First-principles data

Q: What does r²SCAN give for the (10-10) surface of Zr2In (P63/mmc) (8.7 Å film)?
A: The mean distance to the nearest neighbour is 2.897 Å, the distance between the film's outermost nuclei is 7.358 Å and the shortest distance between two atoms is 2.886 Å.

Task: estimate the r²SCAN result for a neutral Ni vacancy (10-fold site) in Ni5GeAs (P4/mmm) (28-atom cell).
Answer: density of states within about 0.4 eV of the Fermi level 0.525 states/eV per atom

Task: estimate the MS-PBEl result for Vac(Ga)[0] (site 1 of 7) in triclinic Ga7P3As2Sb2 (P1, #1) (relative to the pure elements, supercell of 28 atoms) (remark: doubtful: it includes the strain energy of another functional's geometry).
Answer: defect formation energy 2.26 eV

Q: What does OFR2 give for trigonal ordered In0.75Al0.25As0.875Sb0.125 (P3m1, #156)?
A: The energy of formation is -0.31 eV per atom.

Task: estimate the PBEsol result for a thin (001)-oriented layer of InZn3 (approx. thickness 8 Å, Al instead of the outermost In).
Answer: mean distance to the nearest neighbour 2.563 Å, height between the outermost atoms 6.841 Å and distance from a replaced site to the nearest atom of the rest of the film 2.680 Å

Task: estimate the HSE06 result for Pb substituting for Ga (site 4 of 8) in Ga2AsSb (Cm) (1 in 24).
Answer: calculated gap between filled and empty levels 0.000 eV

Q: What does r2SCAN+rVV10 give for B6P5N (P-62m)?
A: The volume is 15.9 Å³ per atom.

Q: What does PBEsol give for the (110) surface of Na5Cl4Br (C2/m) (15.1 Å film)?
A: The surface energy is 0.39 J/m².